[r2SCAN] Mg2RuGe [P63/mmc]: position of the lowest plasmon resonance = 16.62 eV, fraction of daylight transmitted by a 10-nm-thick film = 39 %
[r2SCAN] Co3Ir2 [C2/m], 193Ir Mössbauer parameters: QS(Ir) = -0.66 mm/s, electric field gradient Vzz at Ir = -3.97 ×10²¹ V/m², (Vxx − Vyy)/Vzz at the Ir site = 0.66